gas-phase dissociative ionization e⁻ + MgPhCl → MgCl + Ph⁺ + 2 e⁻ by ωB97M-V//ωB97X-D3(BJ) (remark: not checked against measurements) -> reaction threshold energy from thermochemistry at 0 K 11.25 eV
gas-phase dissociative ionization e⁻ + NbF5(NMe3) → NbF4(NMe3)⁺ + F + 2 e⁻ by ωB97M-V//ωB97X-D3(BJ) (remark: not checked against measurements) -> reaction threshold energy from thermochemistry at 0 K 12.23 eV
gas-phase ion-pair formation e⁻ + Pd(allyl)2 → Pd(allyl)⁺ + allyl⁻ + e⁻ by CCSD(T)//ωB97X-D3(BJ) (remark: not checked against measurements) -> reaction threshold energy from thermochemistry at 0 K 9.02 eV
the gas-phase dissociative ionization e⁻ + Ge(Me-amd)2 → Ge(Me-amd)⁺ + Me-amd + 2 e⁻, Me-amd: N,N'-dimethylacetamidinato by ωB97M-V//ωB97X-D3(BJ) (remark: not checked against measurements) -> reaction threshold energy from thermochemistry at 0 K 8.68 eV
gas-phase dissociative ionization e⁻ + Zr(GeH3)(NMe2)3 → Zr(GeH3)(NMe2)2 + NMe2⁺ (rearranged) + 2 e⁻ by B2GP-PLYP-D3(BJ)//ωB97X-D3(BJ) (remark: not checked against measurements) -> reaction threshold energy from thermochemistry at 0 K 9.91 eV
the gas-phase dissociative electron attachment e⁻ + SbCl2(OiPr) → SbCl2 + OiPr⁻ by r2SCAN-D4//ωB97X-D3(BJ) (remark: not checked against measurements) -> reaction threshold energy from thermochemistry at 0 K 1.36 eV
the gas-phase dissociative ionization e⁻ + GeCl2(OEt) → GeCl2⁺ + OEt + 2 e⁻ by CCSD(T)//ωB97X-D3(BJ) (remark: not checked against measurements; a structure keeps a stray imaginary mode) -> reaction threshold energy from thermochemistry at 0 K 11.93 eV
F atom loss on electron ionization of gaseous Mo(SiH₃)F₅ leaving a rearranged Mo(SiH₃)F₄⁺ cation and 2 free electrons by CCSD(T)//ωB97X-D3(BJ) (remark: not checked against measurements; a large triples correction) -> reaction threshold energy from thermochemistry at 0 K 10.99 eV
gas-phase dissociative ionization e⁻ + HfI(NMe2)2 → HfI(NMe2) + NMe2⁺ (rearranged) + 2 e⁻ by PBE0-D3(BJ)//ωB97X-D3(BJ) (remark: not checked against measurements) -> reaction threshold energy from thermochemistry at 0 K 9.87 eV
gas-phase dissociative ionization e⁻ + LaCp2(SH) → LaCp(SH) + Cp⁺ + 2 e⁻ by r2SCAN-D4//ωB97X-D3(BJ) (remark: not checked against measurements) -> reaction threshold energy from thermochemistry at 0 K 12.38 eV
the gas-phase dissociative ionization e⁻ + InMe(Me-amd) → InMe⁺ + Me-amd + 2 e⁻, Me-amd: N,N'-dimethylacetamidinato by CCSD(T)//ωB97X-D3(BJ) (remark: not checked against measurements) -> reaction threshold energy from thermochemistry at 0 K 9.40 eV
gas-phase dissociative electron attachment e⁻ + Zr(tBu)(OMe)3 → Zr(OMe)3 + tBu⁻ by B2GP-PLYP-D3(BJ)//ωB97X-D3(BJ) (remark: not checked against measurements) -> reaction threshold energy from thermochemistry at 0 K 2.81 eV